Computed values

4H-SiC in P6<sub>3</sub>mc, Mg–F defect pair (Mg<sub>Si</sub>–F<sub>C</sub>), 4H phase, S = 1/2 center at the C h site and Si k site, net charge 0 e, local symmetry close to C1; DD-PBE0 on HSE06 geometries (remark: this charge is never the stable one); sum of C atomic spin populations 0.23 electrons; sum of F atomic spin populations 0.11 electrons; sum of Mg atomic spin populations 0.03 electrons; sum of Si atomic spin populations 0.63 electrons
diamond (C), O–O defect pair (O<sub>C</sub>–O<sub>C</sub>), Q = -1, S = 1/2, point group ~Cs; r²SCAN on HSE06 geometries; sum of C atomic spin populations 0.88 electrons; sum of O atomic spin populations 0.12 electrons